DFT results

Calculations on a 2D slab of AlBN2 with DFT-LDA (remark: doubtful: the cell and its end members may not have kept one structure) yield a mixing energy relative to isostructural BN and AlN sheets of 277.6 meV atom⁻¹.